According to r²SCAN+rVV10, C2H10MgN8O4 [P21/c, No. 14] has a modulus of rigidity of 11.5 GPa, a Young's modulus E of 30.6 GPa, a Poisson's ratio (μ) of 0.33, a theoretical density of 1.77 g/cc, a K of 22.5 GPa and a universal anisotropy factor AU of 5.9.
At the DFT-r2SCAN level, P4PdSi3 [I-42m, No. 121] shows a modulus of rigidity of 57.4 GPa, a Young's modulus E of 147 GPa, a Poisson's ratio (μ) of 0.28, a theoretical density of 3.58 g/cc, a K of 110 GPa and a universal anisotropy factor AU of 0.41.
At the DFT-r2SCAN level, In3Mg3Ni2Pt [P-62m, No. 189] shows a modulus of rigidity of 38.0 GPa, a Young's modulus E of 99.6 GPa, a Poisson's ratio (μ) of 0.31, a theoretical density of 7.80 g/cc, a K of 85.0 GPa and a universal anisotropy factor AU of 0.75.
At the DFT-r2SCAN level, AuCu2Ge4 [C2/m, No. 12] shows a modulus of rigidity of 25.9 GPa, a Young's modulus E of 71.6 GPa, a Poisson's ratio (μ) of 0.38, a theoretical density of 8.53 g/cc, a K of 100 GPa and a universal anisotropy factor AU of 0.56.